compound, case, theory, remark, result
MoF5* + SiH3* -> MoF4* + SiH3F* on Si-terminated Mo5Si3 (110), -, harmonic transition-state theory on optB88-vdW//rev-vdW-DF2, the same calculation in rev-vdW-DF2 missed its lab check on barriers, "lg(kf/s⁻¹) at 200 °C, site-normalised, unit coverages -5.4; lg(kf/s⁻¹) at 300 °C, site-normalised, unit coverages -2.1; lg(kf/s⁻¹) at 400 °C, site-normalised, unit coverages 0.3; log10 kb (s⁻¹ per site, unit coverages) at 300 °C -2.6"
the reaction Ir(C2H4)2(acac)* → Ir(CH3C(O)CC(CH3)O)(C2H4)2* + H* on Ir(211) precovered with 2.2 Si per nm², "1.82 nm² cell, acac: acetylacetonate", harmonic transition-state theory on rev-vdW-DF2, "this method missed its lab check on clean surfaces' barriers; an adsorbed state may be short-lived; may be too fast, as any rise to the separated fragments isn't counted", log10 k_fwd (s⁻¹) at 200 °C 7.9; log10 k_fwd (s⁻¹) at 300 °C 8.8; log10 k_fwd (s⁻¹) at 400 °C 9.5
reaction Zr(CH3CH(CH2)CH3)Cp2Cl* + H* → ZrCp2Cl* + CH3CH(CH3)CH3* on Al-terminated D023-ZrAl3(110), -, harmonic transition-state theory on optB88-vdW//rev-vdW-DF2, "the same calculation in rev-vdW-DF2 missed its lab check on barriers; the saddle is only one stage's, and another may be higher; DFT didn't follow the whole path", "lg(kf/s⁻¹) at 200 °C, site-normalised, unit coverages -1.5; lg(kf/s⁻¹) at 300 °C, site-normalised, unit coverages 1.0; lg(kf/s⁻¹) at 400 °C, site-normalised, unit coverages 2.8; log10 kb (s⁻¹ per site, unit coverages) at 300 °C -7.5"
scission of surface-bound RhCl(PF3)2 into surface-bound RhCl(PF3) and PF3 on Rh(211) predosed with B to 11.2 atoms/nm², 1.78 nm² cell, harmonic transition-state theory on r2SCAN+rVV10//rev-vdW-DF2, "the same calculation in rev-vdW-DF2 missed its lab check on clean surfaces' barriers; the surface itself rearranges; a bond is so stretched that an adsorbate may be little more than its pieces; it may split as it lands; the slab's lower magnetic state isn't used; may be too fast, as any rise to the separated fragments isn't counted", log10 k_fwd (s⁻¹) at 200 °C 11.1; log10 k_fwd (s⁻¹) at 300 °C 11.3; log10 k_fwd (s⁻¹) at 400 °C 11.5